Simulation summary

InGaZnO4 in a low-density amorphous state at 5.24 g/cm³, In atom (bonded to 6 O; 2.91 Å from the defect) at interstitial H (charge +1; as a hydroxyl; nearest metals Ga at 2.4 Å, Zn at 2.5 Å, In at 2.9 Å, Zn at 2.9 Å and Zn at 3.0 Å)
functional: r²SCAN
remark: such values missed their lab check, which had only other elements; a learned potential made the glass; includes a lasting rearrangement of the glass; the sign means little, as η is near 1
quadrupole coupling C_Q of ¹¹⁵In: 225 MHz
field-gradient asymmetry η: 0.96

amorphous-phase In2O3, In atom (bonded to 6 O at 2.07 to 2.27 Å), defect-free, quenched sample 3
functional: r2SCAN with semicore states
remark: such values missed their lab check, which had only other elements; a learned potential made the glass
quadrupole coupling C_Q of ¹¹⁵In: -150 MHz

amorphous multicomponent oxide with In, Ga and Zn cations in a mole ratio of 10:1:1, In atom (bonded to 6 O; 3.73 Å from the defect) at an O vacancy holding one H (charge +1; as H on metal; the missing O was bonded to 4 In; nearest metals In at 2.1 Å, In at 2.2 Å, In at 2.3 Å, In at 2.6 Å and In at 3.5 Å)
functional: HSE06 on r2SCAN geometries
remark: such values missed their lab check, which had only other elements; a learned potential made the glass
quadrupole coupling C_Q of ¹¹⁵In: 163 MHz